Calculated properties

[r2SCAN meta-GGA] NaB3C in Pnma: volume = 9 Å³/atom
[r2SCAN+rVV10] Bi2Sb(110) in I4/mmm: surface energy = 0.4 J/m2
[r2SCAN+rVV10] Ge2SbAsSe2 in P3m1, (0001) surface: surface energy = 0.2 J/m2
[AMSET without the carriers' screening of phonons (r2SCAN's bands fitted to HSE06's, with spin-orbit coupling)] MgCdZn2Sb4 in P21, temperature: 900, bands: hse06, carriers: holes, doping: 19: mobility of holes at 900 K by AMSET = 84 cm²/(V s), mobility of holes at 900 K by AMSET along the second-best axis = 72 cm²/(V s), share of polar phonons in the pure crystal's scattering of holes at 900 K = 95 %, rate at which polar phonons scatter holes in the pure crystal at 900 K = 53.5 per ps, mobility with 10¹⁹ holes per cm³ at 900 K by AMSET = 76 cm²/(V s), conductivity with 10¹⁹ holes per cm³ at 900 K by AMSET = 123 S/cm